Calculated properties

Fe-1212 (Sr2YCu2FeO7) in Ima2
functional: r²SCAN+U
number of 4d electrons per yttrium atom in filled states: 1.2
normalized first moment of the occupied Y 4d projected density of states about the VBM: -3.39 eV
number of 3d electrons per copper atom in filled states: 9.2
normalized first moment of the occupied Cu 3d projected density of states about the VBM: -3.74 eV
number of 3d electrons per iron atom in filled states: 5.8
normalized first moment of the occupied Fe 3d projected density of states about the VBM: -5.16 eV

TlTa(PO4)2 in P-3m1
functional: DFT-r2SCAN
number of 3p electrons per phosphorus atom in filled states: 1.0
normalized first moment of the occupied P 3p projected density of states about the VBM: -5.24 eV
number of 2p electrons per oxygen atom in filled states: 5.0
normalized first moment of the occupied O 2p projected density of states about the VBM: -3.03 eV

Ba5In3Ga2Sn in P-6m2
functional: DFT-r2SCAN
number of 5p electrons per tin atom in filled states: 4.2
band center ε_5p − E_F of occupied Sn states: -0.85 eV

YSn2Te4 in Cmcm
functional: r²SCAN+rVV10
number of 5p electrons per tellurium atom in filled states: 4.4
band center ε_5p − E_F of occupied Te states: -2.54 eV

HfZr3 in Imm2
functional: DFT-r2SCAN
number of 5d electrons per hafnium atom in filled states: 3.0
band center ε_5d − E_F of occupied Hf states: -1.61 eV
number of 4d electrons per zirconium atom in filled states: 3.1
band center ε_4d − E_F of occupied Zr states: -1.61 eV

SrScIn2 in P4/mmm
functional: DFT-r2SCAN
number of 3d electrons per scandium atom in filled states: 1.8
band center ε_3d − E_F of occupied Sc states: -1.64 eV
number of 5s electrons per indium atom in filled states: 1.4
band center ε_5s − E_F of occupied In states: -5.58 eV
number of 5p electrons per indium atom in filled states: 2.6
band center ε_5p − E_F of occupied In states: -2.04 eV

CaCoBN in P4/nmm
functional: DFT-r2SCAN
number of 3d electrons per cobalt atom in filled states: 7.8
band center ε_3d − E_F of occupied Co states: -2.39 eV
number of 2p electrons per boron atom in filled states: 2.3
band center ε_2p − E_F of occupied B states: -4.54 eV
number of 2p electrons per nitrogen atom in filled states: 4.4
band center ε_2p − E_F of occupied N states: -3.83 eV

CaPt2GeSi in P4/nmm
functional: DFT-r2SCAN
number of 3p electrons per silicon atom in filled states: 3.0
band center ε_3p − E_F of occupied Si states: -4.09 eV

Ag2NiMn2S6 in C2/m
functional: DFT-r2SCAN
number of 4d electrons per silver atom in filled states: 9.8
normalized first moment of the occupied Ag 4d projected density of states about the VBM: -3.78 eV
number of 3d electrons per nickel atom in filled states: 8.5
normalized first moment of the occupied Ni 3d projected density of states about the VBM: -2.36 eV
number of 3d electrons per manganese atom in filled states: 5.2
normalized first moment of the occupied Mn 3d projected density of states about the VBM: -3.56 eV

AuGaS2 in Cc
functional: DFT-r2SCAN
number of 5d electrons per gold atom in filled states: 9.6
normalized first moment of the occupied Au 5d projected density of states about the VBM: -3.43 eV
number of 4s electrons per gallium atom in filled states: 1.0
normalized first moment of the occupied Ga 4s projected density of states about the VBM: -8.27 eV
number of 4p electrons per gallium atom in filled states: 1.7
number of 3p electrons per sulfur atom in filled states: 4.6

CuZn2Al in Pmmn
functional: DFT-r2SCAN
number of 3d electrons per copper atom in filled states: 9.8
band center ε_3d − E_F of occupied Cu states: -3.90 eV
number of 3d electrons per zinc atom in filled states: 10
band center ε_3d − E_F of occupied Zn states: -8.19 eV
number of 3p electrons per aluminum atom in filled states: 3.2
band center ε_3p − E_F of occupied Al states: -4.38 eV

Ca2MgNpO6 in P21/c
functional: r²SCAN+U
number of 6d electrons per neptunium atom in filled states: 1.7
normalized first moment of the occupied Np 6d projected density of states about the VBM: -3.16 eV
number of 5f electrons per neptunium atom in filled states: 3.6
normalized first moment of the occupied Np 5f projected density of states about the VBM: -1.27 eV
number of 2p electrons per oxygen atom in filled states: 4.9
normalized first moment of the occupied O 2p projected density of states about the VBM: -1.92 eV